Calculated properties

protonolysis reaction Sn(CH$_{3}$)$_{4}$(g) + HI(g) → Sn(CH$_{3}$)$_{3}$I(g) + CH$_{4}$(g); CCSD(T)//ωB97X-D3(BJ); reaction enthalpy at 298 K: -143.5 kJ/mol
gas-phase reaction CH3CH2NCH2 → C2H4 + CH2NH; CCSD(T)//PBE0-D3(BJ) (remark: not checked against measurements); reaction enthalpy at 298 K: 87.4 kJ/mol
protonolysis reaction VOCl$_{3}$(g) + CH$_{3}$OH(g) → VO(CH$_{3}$O)Cl$_{2}$(g) + HCl(g); r²SCAN-D4//ωB97X-D3(BJ) (remark: the same calculation in ωB97M-V missed its lab check on transition metals' reaction enthalpies); reaction enthalpy at 298 K: -25.5 kJ/mol
gas-phase reaction Al(CH3CH(CH3)O)(CH3)2 + Si(NH2)(OSiH3)3 → Al(NHSi(OSiH3)3)(CH3)2 + CH3CH(CH3)OH, second reactant: a molecular model of an amino group on oxide; surface modeled: silicon oxynitride; PBE0-D3(BJ)//ωB97X-D3(BJ) (remark: not checked against measurements; the pair has a much lower bound form, so the molecule may stay on the site instead; the new group bends back onto the metal, which a surface may not allow); reaction enthalpy at 298 K: 10.0 kJ/mol
gas-phase reaction MoH2Cp2 + Si(OCH3)(OSiH3)3 → MoH(OSi(OSiH3)3)Cp2 + CH4, second reactant: a molecular model of a methoxy group; surface modeled: silica; PW6B95-D3(BJ)//ωB97X-D3(BJ) (remark: not checked against measurements); reaction enthalpy at 298 K: -130.3 kJ/mol
the gas-phase protolysis Sn(CH3)Cl3 + HCl → SnCl4 + CH4; ωB97M-V//ωB97X-D3(BJ); reaction enthalpy at 298 K: -68.0 kJ/mol; Gibbs energy of reaction at 100 °C and 1 bar: -59.6 kJ/mol; Gibbs energy of reaction at 200 °C and 1 bar: -57.3 kJ/mol; Gibbs energy of reaction at 300 °C and 1 bar: -54.9 kJ/mol; Gibbs energy of reaction at 400 °C and 1 bar: -52.3 kJ/mol
protonolysis reaction RuOF$_{3}$I(g) + HI(g) → RuOF$_{2}$I$_{2}$(g) + HF(g); PW6B95-D3(BJ)//ωB97X-D3(BJ) (remark: the same calculation in ωB97M-V missed its lab check on transition metals' reaction enthalpies); reaction enthalpy at 298 K: -86.2 kJ/mol
the gas-phase insertion SiCl(CH3)3 + GeH2 → CH3Si(CH3)2GeH2Cl; PW6B95-D3(BJ)//ωB97X-D3(BJ); reaction enthalpy at 298 K: -133.0 kJ/mol
protonolysis reaction IrF$_{6}$(g) + H$_{2}$O$_{2}$(g) → Ir(OOH)F$_{5}$(g) + HF(g); PBE0-D3(BJ)//ωB97X-D3(BJ) (remark: the same calculation in ωB97M-V missed its lab check on transition metals' reaction enthalpies; spin-contaminated; strong spin-orbit coupling is left out); reaction enthalpy at 298 K: -83.5 kJ/mol
gas-phase protolysis Rh(EtCp)(cod) + HCl → Rh(cod)Cl + EtCpH, EtCpH: 1-ethylcyclopentadiene, cod: 1,5-cyclooctadiene; PBE0-D3(BJ)//ωB97X-D3(BJ) (remark: the same calculation in ωB97M-V missed its lab check on transition metals' reaction enthalpies); reaction enthalpy at 298 K: 76.9 kJ/mol
gas-phase ligand exchange Hf(N(CH3)2)3Cp + Si2H6 → HfH(N(CH3)2)2Cp + CH3N(CH3)SiH2SiH3; r²SCAN-D4//ωB97X-D3(BJ) (remark: not checked against measurements); reaction enthalpy at 298 K: 50.2 kJ/mol
the gas-phase ligand exchange Co(CH2CHCH2)(CO)3 + SiCl4 → CoCl(CO)3 + SiCl3CH2CHCH2; PBE0-D3(BJ)//ωB97X-D3(BJ) (remark: not checked against measurements); reaction enthalpy at 298 K: 2.8 kJ/mol
protonolysis reaction Co(CH$_{2}$CHCH$_{2}$)(CO)$_{3}$ + (CH$_{3}$)$_{3}$CNH$_{2}$ → Co((CH$_{3}$)$_{3}$CNH)(CO)$_{3}$ + CH$_{3}$CHCH$_{2}$ in the gas phase; r²SCAN-D4//ωB97X-D3(BJ) (remark: the same calculation in ωB97M-V missed its lab check on transition metals' reaction enthalpies; a ground state's spin is unsure); reaction enthalpy at 298 K: 93.1 kJ/mol
gas-phase metathesis of Ta(CH$_{3}$)$_{3}$Cl$_{2}$ with SiH$_{3}$N(CH$_{3}$)$_{2}$ to form Ta(N(CH$_{3}$)$_{2}$)(CH$_{3}$)$_{3}$Cl and SiH$_{3}$Cl; ωB97M-V//ωB97X-D3(BJ) (remark: not checked against measurements); reaction enthalpy at 298 K: 21.3 kJ/mol; Gibbs energy of reaction at 100 °C and 1 bar: 24.9 kJ/mol; Gibbs energy of reaction at 200 °C and 1 bar: 25.7 kJ/mol; Gibbs energy of reaction at 300 °C and 1 bar: 26.5 kJ/mol; Gibbs energy of reaction at 400 °C and 1 bar: 27.2 kJ/mol
gas-phase reaction CoCp2 + C6H5OH → Co(OC6H5)Cp + CpH, second reactant: a molecular model of a phenolic hydroxyl; surface modeled: an oxidised carbon mask, or a resist; ωB97M-V//ωB97X-D3(BJ) (remark: not checked against measurements; a ground state's spin is unsure); reaction enthalpy at 298 K: 70.5 kJ/mol; Gibbs energy of reaction at 100 °C and 1 bar: 60.1 kJ/mol; Gibbs energy of reaction at 200 °C and 1 bar: 58.0 kJ/mol; Gibbs energy of reaction at 300 °C and 1 bar: 56.1 kJ/mol; Gibbs energy of reaction at 400 °C and 1 bar: 54.3 kJ/mol
the gas-phase ligand exchange VOCl3 + SiH3N(CH3)2 → VO(N(CH3)2)Cl2 + SiH3Cl; PW6B95-D3(BJ)//ωB97X-D3(BJ) (remark: not checked against measurements); reaction enthalpy at 298 K: -60.2 kJ/mol
gas-phase reaction Hf(MeCp)2(CH3)2 + Si(OH)(NH2)3 → Hf(OSi(NH2)3)(MeCp)(CH3)2 + MeCpH, second reactant: a molecular model of a silanol on nitride; surface modeled: silicon nitride; MeCpH: 1-methylcyclopentadiene; r²SCAN-D4//ωB97X-D3(BJ) (remark: not checked against measurements; the new group bends back onto the metal, which a surface may not allow); reaction enthalpy at 298 K: -16.0 kJ/mol
homogeneous gas reaction Si(CH$_{3}$)$_{4}$ + SiHCl → CH$_{3}$SiHClSi(CH$_{3}$)$_{2}$CH$_{3}$ (bond insertion); ωB97M-V//ωB97X-D3(BJ); reaction enthalpy at 298 K: -178.3 kJ/mol; Gibbs energy of reaction at 100 °C and 1 bar: -125.0 kJ/mol; Gibbs energy of reaction at 200 °C and 1 bar: -109.8 kJ/mol; Gibbs energy of reaction at 300 °C and 1 bar: -94.6 kJ/mol; Gibbs energy of reaction at 400 °C and 1 bar: -79.5 kJ/mol
protonolysis reaction NiCl$_{2}$(g) + H$_{2}$O$_{2}$(g) → Ni(OOH)Cl(g) + HCl(g); CCSD(T)//ωB97X-D3(BJ) (remark: the same calculation in ωB97M-V missed its lab check on transition metals' reaction enthalpies; a large T1 diagnostic); reaction enthalpy at 298 K: 36.4 kJ/mol
gas-phase formation of AlH(CH$_{3}$)Cl and GeH$_{3}$CH$_{3}$ from Al(CH$_{3}$)$_{2}$Cl and GeH$_{4}$ via ligand exchange; ωB97M-V//ωB97X-D3(BJ) (remark: not checked against measurements); reaction enthalpy at 298 K: 21.6 kJ/mol; Gibbs energy of reaction at 100 °C and 1 bar: 17.5 kJ/mol; Gibbs energy of reaction at 200 °C and 1 bar: 15.9 kJ/mol; Gibbs energy of reaction at 300 °C and 1 bar: 14.3 kJ/mol; Gibbs energy of reaction at 400 °C and 1 bar: 12.7 kJ/mol
gas-phase reaction CH2CCHNCH2 → CH2CCH + CH2N; rev-vdW-DF2//PBE0-D3(BJ) (remark: not checked against measurements); reaction enthalpy at 298 K: 277.5 kJ/mol
protonolysis reaction VCl4 + (CH3)2NNH2 → V(CH3N(CH3)NH)Cl3 + HCl in the gas phase; r²SCAN-D4//ωB97X-D3(BJ) (remark: the same calculation in ωB97M-V missed its lab check on transition metals' reaction enthalpies); reaction enthalpy at 298 K: -34.3 kJ/mol
the gas-phase oxidative addition Ru(CH2CHCHCH2)(CO)2 + SiH2Cl2 → RuH(CH2CHCHCH2)(SiHCl2)(CO)2; PW6B95-D3(BJ)//ωB97X-D3(BJ) (remark: the same calculation in ωB97M-V missed its lab check on transition metals' reaction enthalpies; a species has a lower, rearranged form; the bond is only partly broken in the product); reaction enthalpy at 298 K: -126.2 kJ/mol
the gas-phase ligand exchange Al(CH3)F2 + Al(CH3)3 → Al(CH3)2F + Al(CH3)2F; PW6B95-D3(BJ)//ωB97X-D3(BJ) (remark: not checked against measurements); reaction enthalpy at 298 K: -14.1 kJ/mol